Computed values

1. hcp silver, under +0.75% shear between [11-20] and [0001]: r2SCAN lowest zone-center optical phonon frequency (negative if imaginary) 63.85 1/cm
2. SnZnS2 (R-3m): r2SCAN lowest zone-center optical phonon frequency (negative if imaginary) -85.95 1/cm
3. Y₂BiO₂ (I4/mmm), (100) biaxial strain, ε = -2.4%: r2SCAN lowest zone-center optical phonon frequency (negative if imaginary) 65.44 1/cm
4. NaLiAu₂F₈ (C2/m), (001) biaxial strain, ε = +1.2%: PBE0 lowest zone-center optical phonon frequency (negative if imaginary) -94.20 1/cm